Simulation summary

1. rearranged form of fluorinated β-Ga2O3(010), with terminal F and bridging F, recoil ejection of O from the surface, PKA: O with 4 O–Ga bonds to the surface, depth from topmost atom: 3.01 Å, E_PKA = 11.9 eV, direction: outward normal, cell: 1.37 nm², temperature: 0 K, one trajectory: r2SCAN molecular dynamics attractive force drawing O back to the surface after 4.58 fs 5.67 eV/Å, attractive force drawing O back to the surface after 9.69 fs 6.12 eV/Å, attractive force drawing O back to the surface after 15.37 fs 5.29 eV/Å, attractive force drawing O back to the surface after 23.47 fs 2.23 eV/Å, attractive force drawing O back to the surface after 34 fs 1.01 eV/Å, attractive force drawing O back to the surface after 47.88 fs 0.18 eV/Å
2. bare monoclinic WO3(001), recoil ejection of O from the surface, kick along the outward normal to the O atom, which has 1 O-W bond to the surface and is outermost, 1.08 nm² cell at 0 K, one trajectory after a recoil of 8.301 eV: r2SCAN molecular dynamics attractive force drawing O back to the surface after 5.83 fs 8.05 eV/Å, attractive force drawing O back to the surface after 14.12 fs 3.58 eV/Å, attractive force drawing O back to the surface after 26.5 fs 1.48 eV/Å, attractive force drawing O back to the surface after 43.75 fs 0.46 eV/Å